Calculated properties

orthorhombic Pt<sub>4</sub>Si<sub>7</sub> (Pnma) by DFT-r2SCAN -> volume 16.2 Å3/atom
orthorhombic La<sub>4</sub>O<sub>4</sub>SeS<sub>2</sub> (Amm2) by DFT-HSE06 -> calculated smallest direct gap 3.17 eV
monoclinic TaCoSr<sub>2</sub>O<sub>6</sub> (Cm) by DFT-HSE06 -> calculated smallest direct gap 2.96 eV, calculated energy gap including spin-orbit interaction 2.96 eV
tetragonal Ag<sub>2</sub>Y<sub>5</sub>Sb (I4/mcm), neutral antimony monovacancy, Sb-rich by r2SCAN+rVV10 -> formation energy 4.46 eV
BaSi(BO3)2 (R-3), (10-14) surface by r2SCAN+rVV10 -> semi-local DFT ionization potential (IP) 6.85 eV, electron affinity (semilocal DFT) 1.38 eV
trigonal Al<sub>4</sub>Ga<sub>2</sub>O<sub>9</sub> (P3c1) by DFT-HSE06 -> calculated smallest direct gap 6.56 eV
Hf29TiO32N18 (Cm) by DFT-r2SCAN -> modulus of elasticity 211 GPa
triclinic Sc<sub>3</sub>BiGe<sub>6</sub>Te<sub>12</sub> (P-1) by DFT-r2SCAN -> volume 30.1 Å3/atom
cubic Ru<sub>2</sub>ScSb (Fm-3m) by r2SCAN+rVV10 -> theoretical density 9.68 g/cm3, E<sub>compound</sub> − E<sub>competing</sub> phases -109 meV atom⁻¹, energy of cohesion 5.77 eV atom⁻¹
LiMoO3 (P-1) by r2SCAN+rVV10 -> rigidity modulus 43 GPa, modulus of elasticity 113 GPa
TaPd2Cu (Pmmn) by DFT-r2SCAN -> calculated bandgap 0.00 eV
AgBeAlTe3 (Cc) by a search for surface states (r2SCAN+rVV10) -> calculated total in-gap energy width of surface states 0.06 eV, calculated in-gap extent of occupied surface states above the bulk VBM 0.00 eV, calculated extension of empty surface states into the gap from the conduction band edge 0.06 eV